{"compound": "Pd12MnHf3", "space_group": "P4/mmm", "system": "applied [001]–[110] shear of +3%", "method": "PBEsol+DMFT", "maximum long-time d-shell magnetic moment in the paramagnetic phase [μ_B]": 4.167, "highest instantaneous on-site magnetic moment of the d electrons [μ_B]": 4.235}